DFT results

- ordered Sn1.5Ge1.5N4 in R-3m, +2.25% biaxial (0001) strain at constant perpendicular cell length: PBE+D3(BJ) computed min. direct gap 0.692 eV
- InAlPAs in R3m, -1.5% biaxial strain in the (0001) plane, other dimensions held: PBE0@PBE computed min. direct gap 2.256 eV
- kyanite (Al2SiO5): HSE06+D4 computed min. direct gap 7.715 eV [expt.: band gap = 9.4 eV (kyanite, 300 K, normal-incidence specular reflectance)]
- AlTaO4 in P-4m2, under 8 GPa: GW (G0W0 from PBE) computed min. direct gap 4.720 eV
- TlBiTe2 in R-3m: PBE0@PBE computed min. direct gap 0.957 eV
- elpasolite Rb2NaYF6: HSE06@PBE computed min. direct gap 8.617 eV
- ordered Al0.5In0.5N in R3m, -1% (0001) biaxial strain: HSE06@PBE computed min. direct gap 1.896 eV [expt.: Al0.5In0.5N (alloy, wurtzite, P63mc): optical gap = 2.56 eV (film, sputtered on sapphire, degenerate n-type 10^20-10^21 cm-3, Burstein-Moss shifted)]
- ordered Ba0.5Ca0.5Ga2O4 in Imm2, -1% (001) biaxial strain: HSE06@PBE computed min. direct gap 4.905 eV
- ordered Mg0.625Hg0.375S0.5Se0.5 in R3m, -1.5% (0001) biaxial strain: PBE (remark: doubtful: the gap is so narrow that the bands may be crossed or inverted) computed min. direct gap 0.024 eV
- ordered Sn0.25Ge0.25Si0.5O2 in P1, +1.2% (001) biaxial strain: HSE06@PBE computed min. direct gap 5.052 eV
- wurtzite MgO: PBEsol+D3 computed min. direct gap 3.201 eV [expt.: MgO (Fm-3m): band gap = 7.7 eV (direct, optical)]
- tetragonal BiOI, +1.6% biaxial (001) strain at constant perpendicular cell length: HSE06@PBE computed min. direct gap 2.382 eV [expt.: unstrained BiOI (P4/nmm): smallest direct gap = 1.94 eV (298 K, optical absorption)]
- ScInAl2N4 in P3m1, -2% biaxial strain in the (10-10) plane: HSE06 computed min. direct gap 2.723 eV
- ordered Cd0.25Zn0.75S0.5Se0.5 in P3m1: HSE06+D3(BJ)-ATM computed min. direct gap 1.746 eV
- HfS2 in P42/nmc: PBEsol computed min. direct gap 0.595 eV
- ordered Ta0.5Nb0.5SeSI2, isolated sheet, in-plane uniaxial ε = +3%, ⊥ shortest lattice translation, other dimensions kept constant: HSE06@PBE computed min. direct gap 2.245 eV